First-principles data

Compound	System	Functional	Remark	Result
sandwich of non-crystalline Al$_2$O$_3$ between TaN(001) slabs (oxygen content raised by 4.8 atoms per nm²)	O atom (bonded to 1 Si at 1.72 Å and 2 Al at 1.84 Å; bonded to the added Si; 3.9 Å into the amorphous Al2O3 from the electrode's outer plane) at Si on Al's site (2.9 Å into the amorphous Al2O3 from the electrode's outer plane) in a stack	r²SCAN ΔSCF	atoms' shifts narrowly missed their lab check; one small model of the interface; the stack has a lower, rebuilt form; the shift's zero is unsure by a few tenths of an eV	O 1s core-level shift relative to the mean binding energy 3 to 5.5 Å from the metal in defect-free amorphous Al$_2$O$_3$ 1.34 eV
monoclinic HfO$_2$(001) after amination, with bridge-bonded NH$_2$ at 3.8 nm⁻² and bridge-bonded OH at 3.8 nm⁻²	O atom (in ClMoO2; bonded to Mo, and to Hf of the surface) of the adsorbed product of the step N-H* + MoO2Cl2 → N-MoO2Cl* + HCl, at a coverage of 0.95/nm²	PBEsol ΔSCF on r²SCAN+rVV10 geometries	its lab check passed, but had no case like this; the surface is metastable, as it has a lower form; the product may have lower forms	O 1s relative binding energy (substrate line set to zero) 0.13 eV